Computed values

Within optB86b-vdW, Sr2Ru4Si3Ge in Amm2 (external pressure of 2.5 GPa) is found to have a density of states within about 0.2 eV of the Fermi energy of 0.384 states/eV per atom.
VTiCN in R3m (external pressure of 7.5 GPa) was studied in r2SCAN+SOC, where its density of states within about 0.2 eV of the Fermi energy equals 0.398 states/eV per atom.
CaLuGaSi in Amm2 (in the unit cell of CaLaGaSi) was studied in r²SCAN, where its density of states within about 0.2 eV of the Fermi energy equals 0.583 states/eV per atom, its free-carrier plasma energy averaged over all directions equals 2.685 eV and its ρ0λ averaged over transport directions equals 23.86 10⁻¹⁶ Ω m².
Within GGA-PBEsol, Co8N in Fm-3m (sheared by +1.5% between the [001] and [110] axes) is found to have a density of states within about 0.2 eV of the Fermi energy of 1.116 states/eV per atom, a spin polarisation near the Fermi level of -54.11 %, a largest on-site spin moment of 1.915 μ_B, a strain energy Es of 0.910 meV/atom and a shearing stress (τ) of 1.976 GPa.
Within TASK, rock salt indium monoselenide in Fm-3m is found to have a density of states within about 0.2 eV of the Fermi energy of 0.449 states/eV per atom and a Fermi velocity averaged over the Fermi surface of 8.689 10⁵ m/s.
Hf4CN3 in Cmmm was studied in TPSS, where its density of states within about 0.2 eV of the Fermi energy equals 0.251 states/eV per atom.
Within rMS-RPBEl, SrPt3Al2 in P6/mmm (in the unit cell of LaPt3Al2) is found to have a density of states within about 0.2 eV of the Fermi energy of 0.277 states/eV per atom.
Within GGA-PBEsol, HfRuIrTl in F-43m (in the unit cell of HfRuIrAl) is found to have a density of states within about 0.2 eV of the Fermi energy of 0.128 states/eV per atom.
Within GGA-PBEsol, V4Al3 in I4/mmm is found to have a density of states within about 0.2 eV of the Fermi energy of 0.609 states/eV per atom, a G_VRH of 95.26 GPa, a Young's modulus E in the Hill approximation of 235.7 GPa, a C11 of 243.3 GPa, a C12 of 117.6 GPa and a C13 of 96.29 GPa.
Within LDA, CaCd3 in Pm-3m (on the lattice of CaIn3) is found to have a density of states within about 0.2 eV of the Fermi energy of 0.553 states/eV per atom and a Fermi velocity averaged over the Fermi surface of 7.997 10⁵ m/s.
Within HSE03, Pt2SiGe3 in P3m1 is found to have a density of states within about 0.2 eV of the Fermi energy of 0.304 states/eV per atom.
InGa3AsSb3 in Cm (at 1.5 GPa) was studied in r²SCAN, where its density of states within about 0.2 eV of the Fermi energy equals 0.363 states/eV per atom.
Ni2PdS4 in Cmmm (external pressure of 12 GPa) was studied in HSE, where its density of states within about 0.2 eV of the Fermi energy equals 0.385 states/eV per atom.
Within SCAN, RuN2 in Pnnm (+4.5% uniaxial strain along [001]) (remark: doubtful: the average over energy may be far from the value at the Fermi level itself, and can even change the other way) is found to have a density of states within about 0.2 eV of the Fermi energy of 0.395 states/eV per atom.
Within r²SCAN, SnSi3 in R3m (on the lattice of GeSi3) is found to have a density of states within about 0.2 eV of the Fermi energy of 0.040 states/eV per atom.
Within HISS+SOC, TiRuGe in P-6m2 is found to have a density of states within about 0.2 eV of the Fermi energy of 0.434 states/eV per atom and a Fermi velocity averaged over the Fermi surface of 4.969 10⁵ m/s.
Within OFR2, SrPt3Ag2 in P6/mmm is found to have a density of states within about 0.2 eV of the Fermi energy of 0.343 states/eV per atom.
Within r²SCAN, TiCr2CN2 in P3m1 (remark: doubtful: the cells may be in different spin or electronic states, so their differences needn't come from the stated change) is found to have a density of states within about 0.2 eV of the Fermi energy of 0.411 states/eV per atom.
NbTaMo4 in Cmm2 was studied in HSE, where its density of states within about 0.2 eV of the Fermi energy equals 0.429 states/eV per atom.
Within optB88-vdW, Sc2AuAl3 in Pmm2 is found to have a density of states within about 0.2 eV of the Fermi energy of 0.586 states/eV per atom.
Hf2NiAl3 in R-3m was studied in GGA-PBEsol, where its density of states within about 0.2 eV of the Fermi energy equals 0.875 states/eV per atom, its free-carrier plasma energy averaged over all directions equals 3.600 eV, its in-plane Drude plasma frequency equals 3.350 eV, its unscreened plasma frequency along c equals 4.055 eV, its ρ0λ averaged over transport directions equals 14.16 10⁻¹⁶ Ω m² and its ρ0λ within the basal plane equals 16.73 10⁻¹⁶ Ω m².
Within GGA-PBEsol, AuCu2Zn in P4/mmm is found to have a density of states within about 0.2 eV of the Fermi energy of 0.304 states/eV per atom, a Fermi velocity averaged over the Fermi surface of 9.009 10⁵ m/s, a G_VRH of 45.04 GPa, a Young's modulus E in the Hill approximation of 123.3 GPa, a C11 of 192.8 GPa and a C12 of 133.1 GPa.
SnAu2Sb in Pm was studied in rMS-RPBEl, where its density of states within about 0.2 eV of the Fermi energy equals 0.416 states/eV per atom and its Fermi velocity averaged over the Fermi surface equals 10.24 10⁵ m/s.
BaAu2AgZn2 in P-3m1 was studied in PBEsol+D3, where its density of states within about 0.2 eV of the Fermi energy equals 0.295 states/eV per atom.